Calculated properties

Compound & Space group & Case & Theory & Result \\
\hline
ZnGeTe$_{2}$ & R3m & - & DFT-HSE06 & computed band-gap energy 0.79 eV \\
Zn$_{3}$Si$_{2}$O$_{7}$ & P2$_{1}$ & (10$\bar{1}$) surface & DFT-r2SCAN & E$_{surf}$ 0.90 J/m² \\